With HSE06 (relaxed in HSE06), we obtain for an O vacancy in amorphous Ga-Zn oxide (Ga:Zn = 1:5) (150-atom sample no. 6, Fermi level at the conduction band minimum, against ½O2) (remark: a learned potential made the glass; not checked against measurements) a site-minimum formation energy, charge +2 of 2.27 eV.
Calculations on Y incorporated on the Al sublattice adjacent to C incorporated on the N sublattice (Y_Al–C_N) in AlN (aluminium nitride) (charge 0, spin 1/2, about C3v symmetry, nucleus: Al with 3 N at 1.88 to 1.89 Å and 1 C at 1.94 Å, 1.94 Å from the atom with the most spin, mean of 3 alike) with PBEsol on HSE06 geometries yield a quadrupole coupling constant CQ(²⁷Al) of -3.01 MHz and a net spin within the atom's Voronoi cell of 0.008 electrons.
With B3LYP-D4/C-PCM, we obtain for the third intermediate in the aqueous cleavage of the Si-N bond of SiF3-NHSiF3 (a cluster model of silicon nitride) by acid hydrolysis with H3O⁺ (3 further explicit waters, etchant at 1 mol/L, associative path; at this point: adduct) a Si-N bond distance (bond to the leaving group) of 2.040 Å, a new Si–O bond length of 1.658 Å and an angle between the newly bound group and the leaving group at the reaction center of 85 deg.
Calculations on a V_O–F complex near the m-HfO2(001)/a-SiO2 interface (0.7 Å from interface 1, on the monoclinic HfO2 side) with HSE06 (remark: one site in one model; its rebonding leaves an atom further out short of a bond) yield a net spin magnetic moment in charge state 0 of 1 μ_B, a closest-neighbor bond length of the F atom, to Hf, charge state 0 of 1.999 Å, a Q(F) from IAO analysis, charge state 0 of -0.43 e and a largest Hirshfeld atomic magnetic moment, on Si, in charge state 0 of 0.68 μ_B.
Calculations on an O atom (bonded to 1 In, 1 Ga and 2 Zn; 2.85 Å from the defect) at an O vacancy holding one H (charge +1; as H on metal; the missing O was bonded to 2 In and 1 Ga; nearest metals In at 2.0 Å, Ga at 2.0 Å, In at 2.1 Å, Ga at 3.2 Å and Zn at 3.6 Å) in In-Ga-Zn oxide (amorphous, 2:1:2 metal atomic ratio) with r2SCAN (remark: not checked against measurements; a learned potential made the glass; includes a lasting rearrangement of the glass; without the cell's charged background, about 0.2 eV higher per unit of positive charge; with the core hole its sign may differ) yield a ΔEB(O 1s, initial state) with respect to the pristine-film O average of 0.35 eV and an O 1s binding energy shift in the initial-state approximation, relative to the same atom without the defect of -0.13 eV.
With HSE06, we obtain for Pt incorporated on the Ga sublattice (Pt_Ga) in luzonite Ga0.75Al0.25As (P-43m, No. 215) (ordered alloy) a highest stable defect charge state of 1 e and a lowest stable charge state q of -2 e.
Calculations on Hf incorporated on the Ga sublattice (Hf_Ga) in GaP (gallium monophosphide) (charge +1, atom: P with 3 Ga at 2.39 Å and 1 Hf at 2.49 Å, 2.5 Å from the defect) with r2SCAN yield a ground-state q_Bader(P) of -1.02 e and a shift in the QTAIM atomic charge of P from its value in the defect-free crystal of -0.22 e.
With r2SCAN, we obtain for an In atom (bonded to 5 O at 2.04 to 2.19 Å) in amorphous In-Zn mixed oxide with a molar In-to-Zn ratio of 2:1 (defect-free quenched configuration #3) (remark: such values missed their lab check, which had only other elements; a learned potential made the glass) a C_Q (e²qQ/h) of ¹¹⁵In of 325 MHz and an EFG tensor asymmetry of 0.36.
Calculations on an F atom (bonded to Si, and to Al of the surface) of intact adsorbed SiF2 on bare α-Al2O3(0001) (coverage 0.73 per nm²) with r2SCAN ΔSCF on r2SCAN+rVV10 geometries (remark: its lab check passed, but had no case like this; partly dissociated, with a bond stretched by over 18%; at best metastable, as a reacted form is lower) yield a F 1s BE (vs. E_vac of the adsorbate-free surface, one-point calibration to experiment) of 691.77 eV.
With one-shot HSE06 on r2SCAN+rVV10 orbitals and geometries, we obtain for an unsupported 8-cation-layer (001) slab cleaved from ferroelectric o-Hf0.5Zr0.5O2 (Pca21) (polar c axis, alternating Hf and Zr planes, relaxed in-plane lattice parameters, as-cut areas used, clean surfaces labeled by the as-cut polarization) (remark: not checked against measurements; the film left that phase as it relaxed, and what it became depends on the search) a surface excess energy per unit area relative to the parent crystal, averaged over both sides of 1.100 J/m2 and an energy difference E − Em (m: bulk monoclinic P21/c phase) of 293.6 meV per cation.
Calculations on the aqueous cleavage of the Ge-Ge bond of GeH3-GeH3 (a cluster model of germanium) by OH⁻ with N(CH3)4⁺ (3 additional explicit water molecules, 1 M preassociated etchant, direct pathway without adduct formation) with r2SCAN-D4/SMD//B3LYP-D4 (remark: this method missed its lab check; a structure keeps a stray imaginary mode) yield a relative Gibbs energy of TS2 (hydrogen transfer, 25 °C, separated reactants as zero) of 87.5 kJ mol⁻¹.
Calculations on a C atom (in C6H18HfN3; bonded to 3 H and N; one of 6 alike) of the adsorbed product of the step O-H* + Hf(NMe2)4 → O-Hf(NMe2)3* + HNMe2 on hydroxylated (010) face of beta-Ga2O3 bearing 5.8 terminal and 5.8 bridging OH groups per square nanometer (coverage = 0.73/nm2) with HSE06 ΔSCF on r2SCAN+rVV10 geometries (remark: not checked against measurements; the product may have lower forms) yield a core-level C 1s binding-energy shift relative to C bonded to 3 H and N in gaseous Hf(NMe2)4, a mean over 8 such atoms of -0.85 eV.
With r2SCAN-D4/SMD//B3LYP-D4, we obtain for Ge-Si bond oxidation in an aqueous medium with HO2⁻ as the oxidant (SiGe represented by a Ge(OH)2F-SiH3 cluster) (3 more waters included explicitly, 1 mol dm⁻³ etchant, oxidation proceeds stepwise) (remark: this method missed its lab check; the change with temperature is unreliable; another path, with a much lower barrier, may be taken instead; ωB97M-V's barriers for Ge and SiGe are far above those from measured etch rates) a log₁₀(k_TST/s⁻¹) per bond (80 °C, [etchant] = 1 M) of 7.0.
With PBEsol on HSE06 geometries, we obtain for S incorporated on the O sublattice adjacent to C incorporated on the O sublattice (S_O–C_O) in α-quartz silicon(IV) oxide (P3221, No. 154) (charge +1, spin 1/2, about C1 symmetry, nucleus: Si with 3 O at 1.58 to 1.60 Å and 1 S at 2.27 Å, 3.61 Å from the atom with the most spin) a net spin within the atom's Voronoi cell of 0.051 electrons.
With ωB97M-V//ωB97X-D3(BJ), we obtain for the reactant complex of the gas-phase protolysis MoCp2Cl2 + N2H4 → Mo(NH2NH)Cp2Cl + HCl (in the singlet electronic state) (remark: not checked against measurements) an enthalpy at 298 K with respect to the infinitely separated reactants of -36.7 kJ mol⁻¹.
Calculations on a CH3 adsorbate on Al-terminated RuAl(100) bearing 5.6 Cl atoms nm⁻² (in-plane cell area 1.07 nm²) with r2SCAN+rVV10//rev-vdW-DF2 (remark: the same calculation in rev-vdW-DF2 missed its lab check on clean surfaces; the search may have missed a lower arrangement of the layer) yield an Ead (negative = bound) of -1.93 eV and an adsorption energy difference from the bare surface (positive if weaker) of 0.19 eV.